Calculated properties

formula & case & functional & remark & log10[k(250 °C)/s⁻¹] for the adsorbed precursor state reacting \\
\hline
methylated amorphous SiO$_2$ with 2.8 × 10¹⁴ Si-CH$_3$/cm² and 1.4 × 10¹⁴ OH/cm² (SiOCH model) & reaction CF3COOH → O2CCF3* + H* (opening one of the surface's Si-O bonds), surface cell area 1.45 nm², p = 10 Pa & transition-state theory on ωB97M-V//r2SCAN+rVV10 & r2SCAN+rVV10 missed its lab check on sticking probabilities; one patch of a glass that a learned potential made; the slab may have a lower form; with estimated vibrations & -3.2 \\
a-Si$_3$N$_4$ surface bearing 4.3 NH$_2$ groups and 4.3 NH groups per nm² & reaction Mo(CO)6 → MoC6O6(NH2)* (in which the surface's Si-N bond parts, with what it took from the surface in brackets) at a full inhibitor layer of HCOOH (bound by HCOOH + NH2* → CHO2* + NH3; 4.3 per nm²), less one molecule per cell,, surface cell area 1.16 nm², p = 10 Pa & transition-state theory on rev-vdW-DF2//r2SCAN+rVV10 & not checked against measurements; an unconfirmed saddle; its edge-sharing tetrahedra may be unusually reactive; one patch of a glass that a learned potential made; the slab has a lower form; with estimated vibrations & -2.0 \\